Calculated properties

compound; symmetry; method; result
CaPdIn5; P4/mmm; r2SCAN meta-GGA; "distance between the nearest palladium and indium atoms 2.80 Å; nearest-neighbour spacing d(In–In) 3.03 Å; distance between the nearest calcium and indium atoms 3.25 Å"
CaLa9Sn2; #123; r2SCAN meta-GGA; "nearest-neighbour spacing d(La–La) 3.53 Å; distance between the nearest lanthanum and tin atoms 3.55 Å; distance between the nearest calcium and lanthanum atoms 3.62 Å"
CuReBr6; C2/m; r²SCAN+rVV10; "distance between the nearest copper and bromine atoms 2.46 Å; distance between the nearest rhenium and bromine atoms 2.47 Å"
K4PdAs2S8; P-1; r²SCAN+rVV10; "distance between the nearest arsenic and sulfur atoms 2.14 Å; distance between the nearest palladium and sulfur atoms 2.35 Å; distance between the nearest potassium and sulfur atoms 3.09 Å"
Ag2ZnZr3; #123; r2SCAN meta-GGA; "distance between the nearest zirconium and zinc atoms 2.88 Å; distance between the nearest zirconium and silver atoms 2.95 Å"
RhY2; #12; r2SCAN meta-GGA; distance between the nearest yttrium and rhodium atoms 2.78 Å
AsCTaTi; #187; r2SCAN meta-GGA; "distance between the nearest titanium and carbon atoms 2.19 Å; distance between the nearest tantalum and carbon atoms 2.22 Å; distance between the nearest titanium and arsenic atoms 2.60 Å; distance between the nearest tantalum and arsenic atoms 2.64 Å"
Y6SiTe5; C2/m; r²SCAN+rVV10; "distance between the nearest yttrium and silicon atoms 2.79 Å; distance between the nearest yttrium and tellurium atoms 3.06 Å"
Li2CaCdSb2; Pmc21; r2SCAN meta-GGA; "distance between the nearest lithium and antimony atoms 2.77 Å; distance between the nearest cadmium and antimony atoms 2.83 Å; distance between the nearest calcium and antimony atoms 3.13 Å"
C3Cu3Sc2V4; #15; r2SCAN meta-GGA; "distance between the nearest vanadium and carbon atoms 1.97 Å; distance between the nearest scandium and carbon atoms 2.31 Å; nearest-neighbour spacing d(Cu–Cu) 2.58 Å"
BaPd5; #191; r2SCAN meta-GGA; "nearest-neighbour spacing d(Pd–Pd) 2.70 Å; distance between the nearest barium and palladium atoms 3.20 Å"
Ag2Cl8NaPd; #10; r2SCAN meta-GGA; "distance between the nearest palladium and chlorine atoms 2.34 Å; distance between the nearest silver and chlorine atoms 2.52 Å; distance between the nearest sodium and chlorine atoms 2.66 Å"
La5Sb2Sn2; #64; r²SCAN+rVV10; "nearest-neighbour spacing d(Sn–Sn) 3.08 Å; distance between the nearest lanthanum and antimony atoms 3.30 Å; distance between the nearest lanthanum and tin atoms 3.30 Å"
Ni2RuTa2; #127; r2SCAN meta-GGA; "nearest-neighbour spacing d(Ni–Ni) 2.32 Å; distance between the nearest tantalum and nickel atoms 2.43 Å; distance between the nearest nickel and ruthenium atoms 2.67 Å"
BMgPd3; #127; r2SCAN meta-GGA; "distance between the nearest palladium and boron atoms 2.07 Å; distance between the nearest magnesium and palladium atoms 2.68 Å"
TiCoRhPt; Pmmm; r2SCAN meta-GGA; "distance between the nearest cobalt and rhodium atoms 2.67 Å; distance between the nearest titanium and platinum atoms 2.67 Å"